{"compound": "RaHfF6", "space_group": "R-3", "method": "r²SCAN+rVV10", "E_f [eV atom⁻¹]": -4.18}
{"compound": "Sc2Si", "space_group": "Pnma", "method": "DFT-r2SCAN", "volumetric mass density [g/cm^3]": 3.19, "energy relative to the most stable decomposition products [meV/atom]": 58, "cohesive energy (E_coh) [eV atom⁻¹]": 4.90, "electronic density of states at the Fermi level N(EF) [per eV per atom]": 0.45}
{"compound": "Hf3Zr2Ge3", "space_group": "Cmcm", "method": "DFT-r2SCAN", "E_f [eV atom⁻¹]": -0.80}
{"compound": "K", "space_group": "Fm-3m", "method": "DFT-r2SCAN", "volumetric mass density [g/cm^3]": 0.85, "energy relative to the most stable decomposition products [meV/atom]": 0, "cohesive energy (E_coh) [eV atom⁻¹]": 0.85, "electronic density of states at the Fermi level N(EF) [per eV per atom]": 0.73, "experiment": "K (Im-3m): density 860 kg/m³ (at STP), cohesive energy 90 kJ/mol (sublimation energy)"}
{"compound": "ZrTaP", "space_group": "P4/nmm", "method": "DFT-PBE", "E_f [eV atom⁻¹]": -0.93}
{"compound": "Cs4SnF6", "space_group": "C2", "method": "r²SCAN+rVV10", "E_f [eV atom⁻¹]": -2.74}
{"compound": "Ni3In4Ga", "space_group": "R-3m", "method": "DFT-r2SCAN", "volumetric mass density [g/cm^3]": 8.39, "energy relative to the most stable decomposition products [meV/atom]": 24, "cohesive energy (E_coh) [eV atom⁻¹]": 3.53, "electronic density of states at the Fermi level N(EF) [per eV per atom]": 0.34}
{"compound": "HfGa4", "space_group": "I4/mmm", "method": "DFT-PBE", "calculated band-gap energy [eV]": 0.00}